1. CuBiO3 in Pnma, #62, (1 0 0) surface, 6.6 Å thin film: MACE-MPA-0 (machine-learned potential) γ_surf 0.29 J/m^2
2. In4P3Sb in R3m, #160, (11-20) surface, 4.3 Å thin film: DFT (PBEsol) computed Eg^dir 1.743 eV
3. Ti2Nb3N5 in I4/mmm, #139: BEEF-vdW (remark: doubtful: it includes the strain energy of another functional's geometry) heat of formation -1.22 eV atom⁻¹
4. ScRh2Pt in P4/mmm, #123, substitutional Ag impurity at the Rh site, x_Ag = 25%: LAK electronic DOS in a window of about ±0.4 eV centered on the Fermi energy 0.744 states/eV per atom